Computed values

| Formula | Functional | Remark | Enthalpy of reaction at 298 K [kJ mol⁻¹] |
|---|---|---|---|
| gas-phase reaction cyclo[CH(CH2CH3)CH2CH2CH2CH2CH2] → cyclo[CH(CH2)CH2CH2CH2CH2CH2] + CH3 | ωB97M-V//PBE0-D3(BJ) | not checked against measurements | 374.0 |